Al4LaLu3O12 (Im-3m) / AM05 (remark: doubtful: it includes the strain energy of another functional's geometry) / energy of mixing from LaAlO3 and LuAlO3 in the Pm-3m structure 3.194 meV/atom